According to rev-vdW-DF2//r2SCAN+rVV10, the reaction HfCp(NMe2)3 → C11H22HfN3* + H* (by C-H scission; HfCp(NMe2)3 = (cyclopentadienyl)tris(dimethylamido)hafnium) at a full inhibitor layer of trichloro(propyl)silane (bound by Si(nPr)Cl3 → SiC3H7* + 3 Cl*; 1.3 per nm²), less one molecule per cell, on clean W(110) surface (slab cell with a surface area of 1.48 nm²) (remark: not checked against measurements; an unconfirmed saddle; the inhibitors move aside, over an unknown barrier) has an ETS relative to the separated reactants of -2.45 eV, an activation barrier from the adsorbed state of 0.27 eV and a ΔE‡ shift of the TS level by the inhibitor (inhibited − uninhibited, best site on each) of 0.22 eV.

According to PBE0-D3(BJ)//ωB97X-D3(BJ), the gas-phase dissociative ionization e⁻ + C6H5F → C6H4F (SMILES Fc1[c]cccc1) + H⁺ + 2 e⁻ (parent molecule: fluorobenzene) has a reaction threshold energy from thermochemistry at 0 K of 18.40 eV.

At the RPBE//r2SCAN+rVV10 level, the ligand transfer F* + HCl → Cl* + HF, which hands Cl to a top Al atom (originally bonded to 6 F) on six-coordinate site of α-AlF3(01-12) (A = 1.92 nm² per surface cell) (remark: not checked against measurements) shows an energy of adsorption before the reaction step (negative if bound) of -0.37 eV, a ΔEr from isolated reactants to desorbed products of 0.41 eV, a reaction energy from the separated reactants to the adsorbed products, before desorption of -0.39 eV and a desorption energy of the product molecule of 0.81 eV.

According to rev-vdW-DF2, RuH2(PF3)4 adsorbed on Ru(0001) (remark: this method missed its lab check on binding energies; an adsorbed state has a lower form, perhaps behind a barrier; some starts fell apart, so it may be short-lived) has a free energy of adsorption with harmonic vibrational contributions at 200 °C and 10 Pa of 0.75 eV, a free energy of adsorption with harmonic vibrational contributions at 300 °C and 10 Pa of 1.04 eV and a free energy of adsorption with harmonic vibrational contributions at 400 °C and 10 Pa of 1.33 eV.

At the transition-state theory on rev-vdW-DF2//r2SCAN+rVV10 level, the reaction N-Si(SiCl3)Cl2* + NH3 → N-Si(SiCl3)Cl(NH2)* + HCl (co-reactant's ligand exchange; following N-H* + Si2Cl6 → N-Si(SiCl3)Cl2* + HCl; the grafted Si is bonded to one NH of the surface; SiCl3 = trichlorosilyl) on NH2/NH-terminated β-Si3N4(0001) (6.0 NH2 nm⁻², 6.0 NH nm⁻²) (lateral cell area of 1.50 nm²) (remark: r2SCAN+rVV10 missed its lab check on barriers; the products lie above the transition state; the saddle may be that of another motion) shows a base-10 logarithm of the per-site rate (s⁻¹, per free site) of barrier crossing from the gas at 1 Torr and 100 °C of -0.4, a base-10 logarithm of the per-site rate (s⁻¹, per free site) of barrier crossing from the gas at 1 Torr and 200 °C of 0.2, a base-10 logarithm of the per-site rate (s⁻¹, per free site) of barrier crossing from the gas at 1 Torr and 300 °C of 0.7, a base-10 logarithm of the per-site rate (s⁻¹, per free site) of barrier crossing from the gas at 1 Torr and 400 °C of 1.0, a log10 of the rate coefficient in s⁻¹ for crossing the barrier out of the adsorbed state at 100 °C of 5.9 and a log10 of the rate coefficient in s⁻¹ for crossing the barrier out of the adsorbed state at 200 °C of 7.7.

According to r2SCAN+rVV10, m-phase ZrO2 (P21/c) containing scandium at 3.12% and niobium at 3.12% of all cations (fully relaxed, single Zr30ScNbO64 SQS) has an ECN of Sc of 6.6, a mean bond length at Sc sites of 2.156 Å, an ECN of Zr of 6.7, a mean bond length at Zr sites of 2.141 Å, an ECN of Nb of 6.4 and a mean bond length at Nb sites of 2.042 Å.

At the DFT (r2SCAN) level, CuAl2-type NiZr2 shows a cell parameter a of 6.471 Å and a c-axis length of 5.244 Å. Experimentally, it has a = 6.483, c = 5.267 Å (CuAl2 (C16) type, 298 K).

According to HSE06 (relaxed in HSE06), the O-site N dopant in a-InGaZnO4 (3-fold O site, pre-defect distances 1.85/1.86 Å to Ga and 2.11 Å to Zn) (remark: a learned potential made the glass; not checked against measurements, and a related check on crystals missed; one site in one model) has a (0/−1) defect level below the bottom of the conduction band of 0.89 eV and a (0/−1) defect level above the top of the valence band of 1.51 eV.